Simulation summary

Within PET-OMat-S (machine-learned potential), a freestanding sheet of SnNb3Se6S2 (remark: doubtful: the cell and its end members may not have kept one structure) is found to have a ΔE_mix vs. isostructural 2D Nb3SnS8 and 2D Nb3SnSe8 of 6.075 meV/atom.